{"formula": "In4PdNi", "sg": "#123", "xc": "OFR2", "volume [Å³/atom]": 20.3}
{"formula": "BiYNa2O4", "sg": "#10", "xc": "WC", "volume [Å³/atom]": 14.5}
{"formula": "Ga2Li2ScCa", "sg": "#164", "xc": "MACE-MPA-0 (machine-learned potential)", "volume [Å³/atom]": 21.0}
{"formula": "AgHg2InSeS3", "sg": "Cm", "xc": "PET-OMat-S (machine-learned potential)", "volume [Å³/atom]": 27.0}
{"formula": "RuBa2LiO6", "sg": "#225", "xc": "SOGGA", "volume [Å³/atom]": 12.6}
{"formula": "InAlSb2", "sg": "R3m", "case": "-1.5% biaxial strain in the (0001) plane", "xc": "DFT (PBEsol)", "volume [Å³/atom]": 31.0}
{"formula": "SrHfO3", "sg": "Cmcm", "case": "+1.5% biaxial strain in the (010) plane", "xc": "DFT (PBEsol)", "volume [Å³/atom]": 13.8}
{"formula": "NaK3S4O10", "sg": "#6", "xc": "DFT (r2SCAN)", "volume [Å³/atom]": 16.4}